Task: estimate the rev-vdW-DF2 result for CH3CH2CH3(a) → CH3CH2CH2(a) + H(a) on RhAl(110)-Al/Rh (remark: this method missed its lab check).
Answer: E_TS − E_IS, with the adsorbed reactant as initial state 0.83 eV and apparent activation energy relative to the gas-phase reactant 0.45 eV

Task: estimate the r²SCAN result for t-phase Hf0.5Zr0.5O2 (P42/nmc) with 6.25% Ga (cation-site basis) and 1.56% compensating O vacancies (O-site basis) (clamped to the polar phase's (111) plane at -3% biaxial strain, in its own lowest orientation, one quasi-random Hf15Zr15Ga2O63 cell) (remark: not checked against measurements; the tetragonal cell is distorted, and is tetragonal only on average).
Answer: average ion-clamped dielectric constant ε_∞ 4.71

Task: estimate the rev-vdW-DF2 result for AlH2(N(CH3)2) adsorbate on the Al-terminated (100) surface of RuAl.
Answer: zero-point energy change on adsorption (ΔZPE) 0.06 eV, q_Bader(ads) -0.43 e, ΔΦ (after minus before adsorption) at one adsorbate per 1.07 nm² 0.04 eV and highest unscaled harmonic adsorbate frequency ω_max 3004 cm⁻¹

Task: estimate the rev-vdW-DF2 result for B in place of one N atom in the top plane of the TiN(100) surface.
Answer: B height above the topmost atoms of the clean surface 0.19 angstrom, off-centre displacement of the boron atom 0.19 angstrom, d_min(B–Ti) 2.18 angstrom, net Bader charge of B -1.47 e and greatest distance moved by a host atom 0.05 angstrom

Q: What does harmonic transition-state theory on RPBE//rev-vdW-DF2 give for the reaction of adsorbed RuCl2(CO)3 with adsorbed Zn(C2H5) to form adsorbed Zn(C2H5)Cl and RuCl(CO)3 on Ru(0001) (remark: only an estimate, as no saddle converged; a reactant or product has no intact minimum)?
A: The log10 k_fwd (s⁻¹ per site, unit coverages) at 200 °C is -0.7, the log10 k_fwd (s⁻¹ per site, unit coverages) at 300 °C is 1.5 and the log10 k_fwd (s⁻¹ per site, unit coverages) at 400 °C is 3.1.

Task: estimate the r²SCAN-D4//ωB97X-D3(BJ) result for the gas-phase dissociative ionization e⁻ + ZnEt2(SMe2) → ZnEt2 + Me2S⁺ + 2 e⁻ (remark: not checked against measurements).
Answer: thermochemical reaction threshold ΔE(0 K) 8.70 eV

Task: estimate the PBEsol (partly with r²SCAN force constants) + T-matrix and Boltzmann transport result for nitrogen-site oxygen in w-AlN (charge -1, O relaxed off the site, no free-carrier scattering, 1e20 defects/cm³) (remark: the same calculation in r2SCAN missed its lab check on dopants that give free carriers; the defect's scattering is probably a little low).
Answer: average inverse relaxation time for phonon-defect scattering at 2 THz (force-constant change ΔK only) 8.4 ns⁻¹, average inverse relaxation time for phonon-defect scattering at 3 THz (force-constant change ΔK only) 220 ns⁻¹, average inverse relaxation time for phonon-defect scattering at 4 THz (force-constant change ΔK only) 45 ns⁻¹, average inverse relaxation time for phonon-defect scattering at 6 THz (force-constant change ΔK only) 110 ns⁻¹, average inverse relaxation time for phonon-defect scattering at 8 THz (force-constant change ΔK only) 110 ns⁻¹ and average inverse relaxation time for phonon-defect scattering at 12 THz (force-constant change ΔK only) 110 ns⁻¹

Q: What does r²SCAN give for a Zn atom (bonded to 4 O; 2.77 Å from the defect) at an O vacancy (charge 0; the missing O was bonded to 1 In and 3 Zn; nearest metals In at 1.2 Å, Zn at 2.0 Å, Zn at 2.4 Å, Zn at 2.8 Å and Zn at 3.3 Å) in amorphous In-Ga-Zn-O (In:Ga:Zn = 3:1:1) (remark: not checked against measurements; a learned potential made the glass; with the core hole its sign may differ)?
A: The initial-state Zn 1s binding energy relative to the average for zinc in the defect-free film is 0.32 eV and the Zn 1s BE shift (initial state only, same atom, defective minus pristine) is 0.18 eV.

Q: What does ωB97M-V//ωB97X-D3(BJ) give for gaseous BiI3 (name: bismuth triiodide)?
A: The weight of I-centered 5p orbitals in the vertical-ionization hole orbital is 78 %, the weight of Bi-centered 6p orbitals in the vertical-ionization hole orbital is 13 %, the weight of Bi-centered 6s orbitals in the vertical-ionization hole orbital is 8 % and the r.m.s. radius of the orbital that loses an electron on vertical ionisation is 2.7 angstrom.

Task: estimate the r²SCAN result for a Si dangling bond (three O back bonds) near the SiO2/Si(001) interface (model 2) (2.6 Å into the amorphous SiO2 from interface 1, total charge 0, reaction: among the atoms of Si• + HCl, a step that breaks H-Cl and Si-H and forms Si-H and Si-Cl) (remark: one path at one site in one model; a more direct path may be much lower; not checked against measurements).
Answer: transition-state energy relative to the isolated neutral dangling bond and gas-phase HCl 0.63 eV

Task: estimate the harmonic transition-state theory on RPBE//rev-vdW-DF2 result for the reaction CH3NH2* → CH2NH2* + H* on Si-terminated C54-TiSi2(111) (remark: the barrier may be too low, as DFT didn't follow the whole path).
Answer: log10 of the forward rate coefficient in s⁻¹ at 200 °C -1.8, log10 of the forward rate coefficient in s⁻¹ at 300 °C 0.6, log10 of the forward rate coefficient in s⁻¹ at 400 °C 2.4, log10 k_b (s⁻¹ per site, unit coverages) at 300 °C 3.0 and log10 of the reactive sticking probability at 300 °C -15.0

Task: estimate the r²SCAN result for a PKA on the O sublattice of Si2N2O (sinoite structure, axes c < b < a, bonded to 2 Si, 200-atom cell at 0 K, kicked about 3° off the line of one of its bonds, away from that neighbour, 29° from pointing at a bonded neighbour, 99° from the c axis, on a line that passes 0.5 Å from the N atom 2.7 Å ahead, one trajectory after a recoil of 20.6 eV) (remark: not checked against measurements).
Answer: highest potential energy of any trajectory frame, referenced to the ideal crystal 16.77 eV